We ran PBEsol on r²SCAN geometries on Y diffusing by the vacancy mechanism in TiSi (Pnma, orthorhombic) (on the Ti site, paired with a V_Ti, axes b < c < a) (remark: not checked against measurements) and found that its impurity–vacancy binding energy (positive if attractive) is 0.09 eV. When a Ga atom (bonded to 5 O; 3.13 Å from the defect) at an O vacancy (charge +2; the missing O was bonded to 1 In, 1 Ga and 1 Zn; nearest metals Ga at 2.0 Å, Zn at 2.3 Å, In at 2.8 Å, Ga at 3.1 Å and Zn at 3.1 Å) in non-crystalline In–Ga–Zn oxide with [In]:[Ga]:[Zn] = 1:4:1 is calculated with DFT-r2SCAN (remark: such values missed their lab check; a learned potential made the glass; includes a lasting rearrangement of the glass), the ⁷¹Ga quadrupole coupling constant (C_Q) is 16.3 MHz and the η (EFG) is 0.50.